Calculated properties

Compound & Space group & Case & Functional & Remark & Result \\
\hline
non-crystalline In-Ga oxide of metal composition In:Ga = 1:2 & - & In atom (bonded to 5 O and 1 H; to 6 O without the defect; 2.25 Å from the defect) at an O vacancy holding one H (charge +1; as H on metal; the missing O was bonded to 2 In and 2 Ga; nearest metals Ga at 1.9 Å, In at 2.1 Å, In at 2.3 Å, Ga at 2.5 Å and Ga at 3.7 Å) & LAK on r²SCAN geometries & such values missed their lab check, which had only other elements; a learned potential made the glass; the structure isn't a minimum in HSE06 & quadrupole coupling C_Q of ¹¹⁵In -221 MHz \\
GaN(10-10), with one NH2 on each top Ga and one H on each top N & - & reaction N-H* + GaCl3 → N-GaCl2* + HCl (first ligand exchange), 0.99 nm² cell & rev-vdW-DF2//r²SCAN+rVV10 & not checked against measurements & adsorption energy before reaction (negative if bound) -2.09 eV; reaction energy (from the separated reactants to the separated products) -0.83 eV; reaction energy (from the separated reactants to the separated products, at the best site found) -1.15 eV; reaction energy (from the separated reactants to the adsorbed products, before desorption) -2.36 eV; desorption energy of the gaseous product 1.53 eV \\
cubic boron arsenide & F$\bar{4}$3m & interstitial hydrogen (H$_{i}$), net magnetization 1 μB (q = 0), 0 μB (q = -1), metastable geometry for q = 0 & r2SCAN & from an extrapolated curve; such barriers missed their lab check, and real ones can be far lower & Marcus capture barrier (electron capture at charge 0) 0.34 eV; classical capture barrier from the configuration-coordinate curves (hole capture at charge -1) 0.11 eV; Marcus capture barrier (hole capture at charge -1) 0.01 eV \\
non-crystalline Ga-Zn oxide of metal composition Ga:Zn = 1:2 & - & random O atom, free of defects & LAK with a full core hole on r²SCAN geometries & such values missed their lab check; a learned potential made the glass & scatter (1σ) of the centroid of the O K-edge absorption (over 56 sites) 0.19 eV; centroid of the O K-edge absorption (over 528 to 548 eV, with 1 eV broadening, calibrated to ZnO's measured peak, mean over the 12 sites where it's bonded to 2 Ga and 1 Zn) 538.69 eV; centroid of the O K-edge absorption (over 528 to 548 eV, with 1 eV broadening, calibrated to ZnO's measured peak, mean over the 5 sites where it's bonded to 2 Ga and 2 Zn) 538.66 eV; centroid of the O K-edge absorption (over 528 to 548 eV, with 1 eV broadening, calibrated to ZnO's measured peak, mean over the 11 sites where it's bonded to 1 Ga and 2 Zn) 538.59 eV; centroid of the O K-edge absorption (over 528 to 548 eV, with 1 eV broadening, calibrated to ZnO's measured peak, mean over the 18 sites where it's bonded to 1 Ga and 3 Zn) 538.61 eV; centroid of the O K-edge absorption (over 528 to 548 eV, with 1 eV broadening, calibrated to ZnO's measured peak, mean over the 6 sites where it's bonded to 4 Zn) 538.54 eV \\
nitrogen vacancy near the interface of (0001)-oriented Al$_{0.25}$Ga$_{0.75}$N with Al$_2$O$_3$ & - & depth 4.0 Å in the Al$_{0.25}$Ga$_{0.75}$N, Ga-polar (0001) face against Al$_2$O$_3$, interface 1 & TASK & one site in one model; one charge is only metastable; the same calculation in HSE06 missed its lab check & transition level above valence band of Al0.25Ga0.75N (+2/+1) -0.06 eV \\
monoclinic hafnia & - & beryllium replacing hafnium (Be$_{Hf}$), q = -1, S = 1/2, approximately C1 symmetry & r²SCAN on HSE06 geometries & this charge is never the stable one & net spin on all the Be atoms 0.00 electrons; net spin on all the Hf atoms -0.03 electrons; net spin on all the O atoms 1.03 electrons \\
bare Ir(111) slab & - & surface Ir atom (bonded to 9 Ir, and to O of the adsorbate; 0.1 Å above the adsorbate-free surface's top heavy atom; one of 3 alike) beside the adsorbed product of the step OH* → O* + H* (earlier: OH is adsorbed alone), adsorbed at an areal density of 0.98/nm² & r²SCAN+rVV10 & the product may have lower forms & shortest bond length Ir-Ir 2.68 Å; longest bond length Ir-Ir 2.77 Å; bond length Ir-O (to the adsorbate) 2.04 Å \\
aqueous complexation reaction [Rh(H$_2$O)$_6$]³⁺ + CH$_2$N$_5$⁻ = [Rh(CH$_3$N$_5$)(OH)(H$_2$O)$_4$]²⁺ + H$_2$O & - & ligand, in any protonation state: 5-aminotetrazolate & PBE0-D3(BJ)/SMD//B3LYP-D4 with 12 explicit outer waters & the same calculation in ωB97M-V/SMD missed its lab check; the method's mean absolute error on like measurements is 3.3 log units & log10 of the binding constant at 25 °C 12.3 \\
monoanion [Ba(C$_2$H$_5$O$_7$P$_2$)(H$_2$O)$_6$]⁻ in water solution & - & distorted dodecahedral, singlet, ligand bound by 2 phosphoryl O, protonated at alcohol O and phosphoryl O; ligand, in any protonation state: 1-hydroxyethane-1,1-diphosphonate & B3LYP-D4/C-PCM with no outer waters & - & O-H bond length of the most positive H 0.972 Å; zero-point energy 615.3 kJ/mol; coordination number of Ba 8 \\
RuTi & Pm$\bar{3}$m & interstitial nitrogen (N$_{i}$), p(N$_2$) = 1 bar, compound formation neglected & r²SCAN+rVV10 on rescaled r²SCAN geometries & not checked against measurements; beyond the dilute limit, so only a formal value & log10 of the solubility in N atoms per host atom (100 °C) -0.3 \\
isolated Si adatom on Zn(0001) & - & - & RPBE & not checked against measurements & adsorption energy from the free atom (negative if bound) -2.793 eV \\
non-crystalline In-Ga oxide of metal composition In:Ga = 1:5 & - & metal with a share of the trapped electrons at an O vacancy holding one H (charge -1; with two electrons trapped on metals) & HSE06 ΔSCF on r²SCAN geometries & not checked against measurements; a learned potential made the glass; some sites may ionize in a larger cell; some sites include a lasting rearrangement of the glass; most sites are probably less stable than at charge +1 & scatter (1σ) of the core-level In 3d binding-energy shift (over 13 sites where that is In) 0.32 eV \\
zinc-blende Si$_{0.5}$Ge$_{0.5}$ & F$\bar{4}$3m & boron–fluorine defect pair (B$_{Si}$–F$_{i}$), an ordered alloy, charge -1, spin 1/2, about C3v symmetry, nucleus: F with 1 B at 1.43 Å, part of the defect, 2.2 Å from the atom with the most spin & r²SCAN on HSE06 geometries & this charge is never the stable one; probably depends on the cell's size; in a test radical the isotropic part was over 25% off the all-electron value & isotropic ¹⁹F hyperfine coupling a 392 MHz; axial ¹⁹F hyperfine coupling b (A∥ = a + 2b) 16.9 MHz \\
otherwise hydrogen-covered germanium (110) face & - & band of the Ge-H stretch of GeH bonded to three Ge (one mode per cell) beside the reacting site before the step PH3(g) → PH2* + H* (at two bonded surface atoms (bare Ge and bare Ge)), cell area 1.4 nm² & rev-vdW-DF2 & not checked against measurements & infrared intensity (per cell, field normal to the surface) 15 km/mol \\
•Ga≡N3 defect near the interface of SiO$_2$ on polar-face Al$_{0.25}$Ga$_{0.75}$N & - & 0.6 Å into the Al0.25Ga0.75N from interface 1, the metal face, (0001), of Al0.25Ga0.75N against SiO2, total charge 0, reaction: Ga-H + H′2 → Ga-H′ + HH′ & r²SCAN+rVV10 & one path at one site in one model; not checked against measurements & reaction energy (final less initial state) 0.00 eV \\
rhombohedral LaAlO3 & R-3c & Ca on La's site next to interstitial H, charge 0, C1 symmetry, local vibrational mode: the highest of 3, mainly a stretch of O-H & HSE06 at r²SCAN's lattice & rough, as the stretch pulls hard on its neighbours & harmonic wavenumber 3311 cm-1 \\
amorphous TiSi2O6 & - & one He atom, at one cell's bottleneck, in a ring of 2 Ti, 4 Si and 6 O atoms, centred 2 Å from the nearest atom of the undisturbed glass, closest contact He to O 2.32 Å, at the transition state & r²SCAN+rVV10 & a learned potential made the glass & Bader charge of He -0.02 e; largest displacement of an atom of the glass 0.35 Å; strain energy of the glass 0.09 eV \\
monoclinic zirconium dioxide & P2$_1$/c & chlorine–hydrogen defect pair (Cl$_{O}$–H$_{i}$), net charge -1, oxygen site of coordination number 3, defect symmetry C1 & RPBE at r²SCAN's lattice & - & bond length H-Zr (the shortest at the defect, 72-site cell, one k-point) 1.947 Å \\
4H-SiC & P63mc & Ge on Si's site next to vanadium (V, which isn't a vacancy) on Si's site, 4H polytype, charge +1, on the Si site with 4 C at 1.89 to 1.90 Å and the Si site with 4 C at 1.88 to 1.89 Å, atom: C with 2 Si at 1.89 Å, 1 V at 1.92 Å and 1 Ge at 1.99 Å, 1.9 Å from the defect & r2SCAN & - & Bader charge of C (ground state) -2.07 e; change in the Bader charge of C (from the perfect crystal) 0.70 e \\
non-crystalline In-Ga oxide of metal composition In:Ga = 3:1 & - & O atom (bonded to 3 In and 1 Ga; 3.17 Å from the defect) at an O vacancy with one H 2.3 Å away (charge -1; as H on metal; the missing O was bonded to 4 In; the metals nearest to the vacant site are Ga at 1.6 Å, In at 2.2 Å, In at 2.3 Å, In at 2.6 Å and In at 3.7 Å) & LAK on r²SCAN geometries & such values missed their lab check; a learned potential made the glass; it may ionize in a larger cell; metals trap two of the electrons, and in HSE06 such forms are almost never as stable as charge +1 & quadrupole coupling C_Q of ¹⁷O -1.80 MHz \\
ordered Hf$_{0.5}$Zr$_{0.5}$O$_2$ & Pc & aluminum–tungsten defect pair (Al$_{Hf}$–W$_{Hf}$), polar orthorhombic phase, Hf and Zr in alternate (001) planes, charge -2, spin 3/2, about C1 symmetry, nucleus: Zr with 7 O at 2.04 to 2.24 Å, 3.39 Å from the atom with the most spin & r²SCAN on HSE06 geometries & - & net spin on the atom (in its Voronoi cell) 0.012 electrons \\
AlInSSe$_2$ monolayer of the α-In$_2$Se$_3$ structure type, stacked Se-Al-S-In-Se upward from the bottom & - & polar structure (tetrahedral metal below), homogeneous polarization reversal with the lattice held fixed & r2SCAN & not checked against measurements & switching barrier (from the polar form) 433.50 meV per 5-atom cell; switching barrier (back from the reversed form) 59.25 meV per 5-atom cell \\
bare (110)-oriented surface of rutile-structured TiO$_2$ & - & C atom (in C2H6In; bonded to 3 H and In; one of 2 alike) of the adsorbed product of the step InMe3 → InMe2* + Me*, adsorbed at an areal density of 0.87/nm² & r²SCAN+rVV10 & the product may have lower forms & bond length C-H 1.09 Å; bond length C-In 2.14 Å; height above the adsorbate-free surface's top heavy atom 3.0 Å \\
three-N-backbonded Si dangling bond near the interface of SiO$_2$ on Si$_3$N$_4$ & - & 2.0 Å into the amorphous Si3N4 from interface 1, total charge +1, reaction: Si-H → bare Si + H on a nearby anion & HISS & one path at one site in one model; may include a change elsewhere in the stack; not checked against measurements & reverse barrier 0.96 eV \\
β-Si$_3$N$_4$(0001) surface with 6.0 Cl atoms and 6.0 NH groups per nm² & - & etch step (*N)2(*NH)SiCl + HF(g) + HF(g) → (*N)2SiClF + *NH2 + HF(g) (HF breaking the Si-N back bond (to *NH), with a second HF as the proton's relay), 1.50 nm² surface cell & HSE06-D3(BJ)//r²SCAN+rVV10 with a CCSD(T) cluster correction & not checked against measurements & co-adsorption energy of both molecules before reaction (negative if bound) -0.45 eV \\
non-crystalline In-Zn oxide of metal composition In:Zn = 1:1 & - & O atom (neighbours Zn at 1.93 Å (which has 3 O), In at 2.19 Å (6 O), In at 2.20 Å (6 O), In at 2.32 Å (5 O); 2.56 Å from the defect) at an O vacancy (charge +2; the missing O was bonded to 2 In and 2 Zn; nearest metals Zn at 2.4 Å, In at 2.5 Å, Zn at 2.7 Å, In at 2.8 Å and Zn at 2.9 Å), 1 eV line broadening, absolute energy scale set by the measured peak of ZnO & LAK with a full core hole on r²SCAN geometries & such values missed their lab check; a learned potential made the glass & peak energy of the O K-edge absorption (5th of 5 peaks) 546.5 eV \\
ordered Mg$_{0.75}$Cd$_{0.25}$Te & P$\bar{4}$3m & carbon replacing cadmium (C$_{Cd}$), chemically ordered alloy & r²SCAN+rVV10 with HSE06 band edges & a further charge may be stable & highest stable charge 2 e; lowest stable charge -2 e \\
monoclinic (P21/c) ZrO2 with C on 1.56% of the anion sites and compensating vacancies on 1.56% of the O sites & - & stress-free, Zr32CO62 cell & PBEsol & not checked against measurements & shortest edge of the pseudocubic cell 5.140 Å; middle edge of the pseudocubic cell 5.208 Å; longest edge of the pseudocubic cell 5.310 Å \\
Hf$_2$Si$_2$O$_5$N$_2$ (amorphous) & - & reaction Hf-N + HCl → Hf-Cl + H-N of one molecule with one Hf-N bond, for the bond with the lowest-energy transition state found & r²SCAN on r²SCAN+rVV10 geometries & barely checked against measurements; a learned potential made the glass; probably about 0.2 eV too low, to judge by coupled cluster on molecules; the search is unsure in glasses with a metal; the molecule may have easier ways to react; the attacked bond doesn't fully break & activation barrier (from the molecule's lowest state beside the bond) 0.43 eV \\
reaction of adsorbed RuF₅ with adsorbed Al to form adsorbed RuF₄ and adsorbed AlF on Al/Ru-terminated RuAl(110) & - & - & harmonic transition-state theory on rev-vdW-DF2 & this method missed its lab check on barriers & log10 of the forward rate constant in s⁻¹ (200 °C, per site at unit coverages) 13.0; log10 of the forward rate constant in s⁻¹ (300 °C, per site at unit coverages) 13.1; log10 of the forward rate constant in s⁻¹ (400 °C, per site at unit coverages) 13.1; log10 of the backward rate constant in s⁻¹ (300 °C, per site at unit coverages) -5.4 \\
the reaction Rh(cod)(Cp)* → Rh(cod)* + (Cp)* on Rh(211) precovered with 7.3 CO per nm² & - & 1.78 nm² cell, cod: 1,5-cyclooctadiene & harmonic transition-state theory on rev-vdW-DF2 & this method missed its lab check on clean surfaces' barriers; may be too fast, as any rise to the separated fragments isn't counted & log10 of the reaction probability per collision from the gas (300 °C, if the layer doesn't block it) 0.0 \\
Br-covered InP(110) at a coverage of 10.9 Br atoms/nm², starting from the clean surface & - & removal of one surface atom as PBr3(g), 1.47 nm² surface cell & HSE06//r²SCAN+rVV10 & not checked against measurements; a rebuilt layer, which a real surface needn't reach; an upper bound & removal energy (at the easiest site found, with any ligands taken from the surface) 2.82 eV \\